{"formula": "H/Ge(110) at a coverage of one H on every top-layer Ge atom", "case": "etch step (*Ge)(*GeH)2GeH + HCl(g) → (*Ge)(*GeH)2GeCl + H2(g) (HCl replacing H), cell area 1.36 nm²", "xc": "r2SCAN+rVV10", "remark": "not checked against measurements", "adsorption energy before reaction (negative if bound) [eV]": -0.15, "reaction energy (from the separated reactants to the separated products) [eV]": -0.73}
{"formula": "gas-phase reaction NiF2 → NiF + F", "xc": "CCSD(T)//PBE0-D3(BJ)", "remark": "the program warned about an electronic state; a large T1 diagnostic", "reaction enthalpy at 298 K [kJ/mol]": 503.7}
{"formula": "hydroxylated α-cristobalite SiO₂(101) (single silanols, 4.9 OH/nm²)", "case": "C atom (in C8H12Ir; bonded to 2 H and 2 C; one of 4 alike) of the adsorbed product of the step O-H* + Ir(EtCp)(cod) → O-Ir(cod)* + EtCpH (cod = 1,5-cyclooctadiene), 0.61 nm⁻² coverage", "xc": "PBEsol ΔSCF on r2SCAN+rVV10 geometries", "remark": "not checked against measurements; the product may have lower forms", "core-level C 1s binding-energy shift (relative to C bonded to 2 H and 2 C in gaseous Ir(EtCp)(cod), 1.50 and 1.52 Å from its heavy neighbours) [eV]": -0.46}
{"formula": "clean C54-TiSi₂(001)", "case": "C atom (bonded to 3 H and Si; one of 3 alike) of intact adsorbed SiMe3(NMe2), 0.64 nm⁻² coverage", "xc": "r2SCAN on r2SCAN+rVV10 geometries", "remark": "the thin slab distorts; the surface is metastable, as it has a lower form; a bond of the surface opens", "Bader charge of C (ground state) [e]": -0.76, "range of the initial-state C 1s shifts over the like atoms (highest less lowest) [eV]": 0.24}
{"formula": "O vacancy in amorphous In–Ga–Zn–O with a cation ratio In:Ga:Zn of 3:1:2", "case": "structure 1, 168 atoms per cell", "xc": "HISS + transition-state theory with r2SCAN prefactors", "remark": "a learned potential made the glass; not checked against measurements; corrected for the glass's own relaxation", "activation energy of the defect's diffusivity (charge +2, 100 to 400 °C) [eV]": 1.42, "log10 of the diffusivity's Arrhenius prefactor in cm²/s (charge +2, 100 to 400 °C)": -0.4}
{"formula": "beta-Si₃N₄", "case": "vacancy–C complex (V_N–C_Si), charge 0, spin 1/2, on the N site with 3 Si at a mean 1.73 Å, about Cs symmetry, nucleus: N with 1 C at 1.46 Å and 2 Si at 1.76 to 1.78 Å, 1.46 Å from the atom with the most spin, mean of 2 alike", "xc": "r2SCAN on HSE06 geometries", "net spin on the atom (in its Voronoi cell) [electrons]": 0.049}
{"formula": "adlayer of atomic H on Al/Cu-terminated θ-CuAl2(101)", "case": "supercell area of 1.41 nm²", "xc": "rev-vdW-DF2", "remark": "not checked against measurements; lies above a mixture of thinner and denser layers in rev-vdW-DF2", "mean formation energy per adsorbate (8.5 per nm², against H2(g)) [eV]": -0.12}
{"formula": "H/Si(111) at a coverage of one H on every top-layer Si atom", "case": "etch step (*Si)GeH2(OH) + H2O(g) → *SiH + GeH2(OH)2(g) (H2O breaking the last Ge-Si back bond), cell area 1.15 nm²", "xc": "RPBE//r2SCAN+rVV10", "remark": "not checked against measurements; the reference surface relaxed to a lower form", "adsorption energy before reaction (negative if bound) [eV]": -0.12, "reaction energy (from the separated reactants to the separated products) [eV]": -0.10, "reaction energy (from the separated reactants to the adsorbed products, before desorption) [eV]": -0.02, "desorption energy of the gaseous product [eV]": -0.09}
{"formula": "reaction of adsorbed HI with adsorbed Cl to give adsorbed HCl and adsorbed I on Mo(110) pre-covered with 8.9 Cl atoms per nm²", "case": "supercell area of 1.12 nm²", "xc": "r2SCAN+rVV10//rev-vdW-DF2", "remark": "the same calculation in rev-vdW-DF2 missed its lab check on clean surfaces' barriers", "activation barrier from the separately adsorbed reactants [eV]": 0.85}
{"formula": "orthorhombic AuTlSb", "sg": "Pna2₁", "case": "r²SCAN geometry, c < a < b setting", "xc": "PBEsol + Boltzmann transport with a constant relaxation time", "remark": "the same calculation in r2SCAN missed its lab check on Hall coefficients for a constant mean free path; without dispersion, so weakly bound layers or chains may lie too far apart; so anisotropic that a polycrystal's value can lie far from the mean", "ordinary weak-field Hall coefficient at 295 K (negative if electron-like) (field along a) [×10⁻¹⁰ m³/C]": 23.0, "ordinary weak-field Hall coefficient at 295 K (negative if electron-like) (field along b) [×10⁻¹⁰ m³/C]": 23.2, "ordinary weak-field Hall coefficient at 295 K (negative if electron-like) (field along c) [×10⁻¹⁰ m³/C]": 18.6, "ordinary weak-field Hall coefficient at 295 K (negative if electron-like) (averaged over directions) [×10⁻¹⁰ m³/C]": 21.6}
{"formula": "amorphous InGaZnO4 with 6.9 OH per nm²", "case": "Ga atom (in Cl2Ga; bonded to 2 Cl, and to 2 O of the surface) of reacted GaCl3 (split into Cl2Ga (on O) and Cl (on Zn)), coverage 0.86 per nm²", "xc": "r2SCAN+rVV10", "remark": "one small patch, and a learned potential made the glass; the surface is metastable, as it has a lower form; other products may be lower", "shortest bond length Ga-Cl [Å]": 2.12, "longest bond length Ga-Cl [Å]": 2.17, "shortest bond length Ga-O (to the surface) [Å]": 1.87, "longest bond length Ga-O (to the surface) [Å]": 1.90, "height above the adsorbate-free surface's top heavy atom [Å]": 0.5}
{"formula": "zinc blende GaN with Yb on 8.33% of the cation sites", "case": "stress-free, one quasi-random Ga44Yb4N48 cell", "xc": "r²SCAN", "remark": "not checked against measurements", "energy relative to the wurtzite phase [meV per formula unit]": 25.0}
{"formula": "isolated slab of 10 cation layers cleaved from bulk rutile TiO₂ (P42/mnm) along the (001) plane", "case": "under +2% biaxial strain, clean surfaces", "xc": "r2SCAN+rVV10", "remark": "not checked against measurements", "effective coordination number in cation layer 1 (counted from the face with the higher vacuum level)": 3.8, "effective coordination number in cation layer 2 (counted from the face with the higher vacuum level)": 4.8, "effective coordination number in cation layer 3 (counted from the face with the higher vacuum level)": 5.1, "effective coordination number in cation layer 4 (counted from the face with the higher vacuum level)": 5.3, "effective coordination number in cation layer 5 (counted from the face with the higher vacuum level)": 5.3, "effective coordination number in cation layer 6 (counted from the face with the higher vacuum level)": 5.3}
{"formula": "gas-phase decomposition of the WO(NH₂)₂⁻ anion to NH₂⁻ and neutral WO(NH₂)", "xc": "ωB97M-V//ωB97X-D3(BJ)", "remark": "not checked against measurements", "dissociation energy at 0 K [eV]": 4.51}
{"formula": "Ba3Ir4Ge16", "sg": "I4/mmm", "case": "r2SCAN structure", "xc": "r2SCAN + SOC + Boltzmann transport with a constant mean free path", "remark": "not checked against measurements", "transverse orbital magnetoresistance Δρ/ρ (averaged over three axes, with field times mean free path at 100 T nm) [%]": 5.3, "transverse orbital magnetoresistance Δρ/ρ (averaged over three axes, with field times mean free path at 1000 T nm) [%]": 140, "longitudinal orbital magnetoresistance Δρ/ρ (averaged over three axes, with field times mean free path at 100 T nm) [%]": 1.8, "longitudinal orbital magnetoresistance Δρ/ρ (averaged over three axes, with field times mean free path at 1000 T nm) [%]": 23}
{"formula": "gaseous P(O)H", "case": "name: hydridooxophosphorus", "xc": "ωB97X-D3(BJ)", "P-O distance [Å]": 1.477, "P-H distance [Å]": 1.460, "H-P-O angle [degrees]": 104}
{"formula": "Cu in place of one Si atom 4.4 Å below the Si-terminated tetragonal MoSi2(112) surface", "xc": "rev-vdW-DF2", "height of Cu above the clean surface's top atoms [Å]": -4.33, "displacement of Cu from the lattice site [Å]": 0.05, "distance from Cu to the nearest Si [Å]": 2.52, "distance from Cu to the nearest Mo [Å]": 2.68, "Bader charge of Cu [e]": -0.18, "largest displacement of a host atom [Å]": 0.20}
{"formula": "the aqueous equilibrium [MoO2(OH)2(H2O)] + C2H5NO2 ⇌ [MoO2(C2H4NO2)(OH)(H2O)] + H2O", "case": "ligand, in any protonation state: glycinate", "xc": "ωB97M-V/SMD//B3LYP-D4 with no outer waters", "remark": "not checked against measurements, and ωB97M-V/SMD's mean absolute error on binding constants is 8.1 log units", "log10 of the equilibrium constant at 25 °C": 3.3, "standard Gibbs energy of reaction at 25 °C [kJ/mol]": -19.1}
{"formula": "HfO₂/SiO₂ on (001) Si₀.₇₅Ge₀.₂₅ coherently strained to silicon", "case": "O atom (bonded to 4 Hf at 2.11 to 2.32 Å; 1.9 Å into the amorphous HfO2 from the SiO2/HfO2 interface nearest the channel's upper face) in a stack", "xc": "HSE06", "remark": "one small model of the interface; the alloy is an ordered stand-in", "intrinsic-atomic-orbital (IAO) charge of O (ground state) [e]": -0.81}
{"formula": "Ga-substituted wurtzite Al₀.₇₅Sc₀.₂₅N (16.7% cation-site substitution)", "case": "(0001)-oriented film at +2% epitaxial strain, biaxial, one Al₂₈Sc₁₂Ga₈N₄₈ special quasirandom structure, uniform switching through the hexagonal layered (h-BN-type) phase", "xc": "r2SCAN+rVV10", "remark": "this method missed its lab check; real films switch at far lower fields", "intrinsic coercive field from the path's steepest slope (forward) [MV/cm]": 21.2, "intrinsic coercive field from the path's steepest slope (backward) [MV/cm]": 20.8}
{"formula": "Ta2C", "sg": "P-3m1", "case": "Cu on C's site, rich limits set by the pure elements or spontaneous vacancies, ignoring other compounds", "xc": "r²SCAN", "remark": "not checked against measurements", "solution energy (Ta-rich, Cu from bulk Cu) [eV]": 3.80, "solution energy (C-rich, Cu from bulk Cu) [eV]": 5.99}
{"formula": "polar orthorhombic (Pca21) Hf0.5Zr0.5O2 with La on 6.25% of the cation sites and compensating vacancies on 1.56% of the O sites", "case": "(111) film at +2% biaxial strain, one quasi-random Hf15Zr15La2O63 cell", "xc": "r2SCAN+rVV10", "effective coordination number of O": 3.3, "mean bond length of O [Å]": 2.151}
{"formula": "gaseous TiCl2(NSi2H6)", "case": "name: dichloro(disilylamido)titanium", "xc": "ωB97M-V//ωB97X-D3(BJ)", "remark": "not checked against measurements", "adiabatic electron affinity [eV]": 1.92}
{"formula": "Ga-doped monoclinic ZrO₂ (P21/c) with Ga on 6.25% of cation sites and charge-compensating vacancies on 1.56% of O sites", "case": "in-plane lattice fixed to the polar phase's (001) plane at +1% biaxial strain, most stable orientation of this phase, one Zr₃₀Ga₂O₆₃ special quasirandom structure", "xc": "r2SCAN+rVV10", "mean Bader charge of Ga [e]": 2.00, "mean Bader charge of Zr [e]": 2.68, "mean Bader charge of O [e]": -1.34}
{"formula": "gaseous MoOF3⁺", "case": "singlet, cation of: trifluorooxomolybdenum", "xc": "ωB97X-D3(BJ)", "zero-point energy [eV]": 0.307, "lowest harmonic wavenumber [cm-1]": 194, "highest harmonic wavenumber [cm-1]": 1200}
{"formula": "a Ga dangling bond (backed by three N) near the interface of SiO2 on the polar faces of GaN", "case": "0.7 Å into the GaN from interface 1, the Ga face, (0001), of GaN against SiO2, total charge 0, reaction: Ga-H + H′2 → Ga-H′ + HH′", "xc": "HISS", "remark": "one path at one site in one model; an end point may not be fully relaxed; the path dips below its end; not checked against measurements", "reaction energy (final less initial state) [eV]": -0.40}
{"formula": "gas-phase reaction Al(CH3CH(CH2)CH3)Cl2 → Al(CH3)Cl2 + CH3CHCH2", "xc": "r2SCAN+rVV10//PBE0-D3(BJ)", "remark": "the same calculation in ωB97M-V missed its lab check on main-group barriers", "activation enthalpy at 298 K (one step) [kJ/mol]": 125.3}
{"formula": "gaseous GeCl2(py)", "case": "name: dichloro(pyridine)germanium", "xc": "ωB97M-V//ωB97X-D3(BJ)", "change in the cation's energy on relaxing from the neutral's geometry [eV]": -0.74, "change in the anion's energy on relaxing from the neutral's geometry [eV]": -0.40}
{"formula": "P21/c Hf₀.₅Zr₀.₅O₂ co-doped with 6.25% Gd and 3.12% Ce on the cation sublattice, charge-compensated by vacancies on 1.56% of O sites", "case": "0 GPa, Zr₁₅Hf₁₄Gd₂CeO₆₃ quasirandom supercell, single configuration", "xc": "r²SCAN", "remark": "not checked against measurements", "energy relative to the polar Pca21 phase [meV per formula unit]": -34.2}
{"formula": "vapor-phase oxidative addition (OA) step Pt(PF₃)₃ + H₂O → PtH(OH)(PF₃)₃", "xc": "ωB97X-D3(BJ)", "remark": "a species has a lower, rearranged form", "reaction entropy at 298 K and 1 bar [J/(mol K)]": -139.5, "zero-point contribution to the reaction enthalpy [kJ/mol]": 2.6}
{"formula": "gas-phase ion-pair formation e⁻ + SnMe2F → SnMe2⁺ + F⁻ + e⁻", "xc": "ωB97M-V//ωB97X-D3(BJ)", "remark": "not checked against measurements", "thermochemical threshold energy at 0 K [eV]": 8.35}
{"formula": "Ta(CH₃)₃Cl₂(g) + 9/4 SiH₃CH₃(g) → TaSi₂(s) + 1/4 SiCl₂(g) + 21/4 CH₄(g) + 3/2 HCl(g)", "xc": "CCSD(T) with measured sublimation enthalpies and rev-vdW-DF2's formation energy of the solid", "reaction enthalpy at 298 K [eV]": -3.40}